First-principles data

Formula & Symmetry & System & Functional & Remark & Result \\
\hline
chalcopyrite beryllium silicon nitride & - & Vac$_\text{N}$ center & r2SCAN with HSE06 band edges & - & unpaired electrons (charge +3) 0.00; unpaired electrons (charge +2) 1; unpaired electrons (charge +1) 0.00; unpaired electrons (charge 0) 1 \\
rubidium hafnium fluoride (RbHfF$_{5}$) & Cmce, orthorhombic & Rb$_\text{i}$ center & r2SCAN with HSE06 band edges & further charges may be stable & unpaired electrons (charge +1) 0.00; unpaired electrons (charge 0) 1 \\